Simulation summary

crystal & symmetry & system & method & remark & γ$_{surf}$ [J/m2] \\
\hline
monoclinic Ag$_{4}$Al$_{3}$Cu(110) slab & P2/m, #10 & 7.4 Å slab & DFT-HSE06 & doubtful: it includes the strain energy of another functional's geometry & 0.79 \\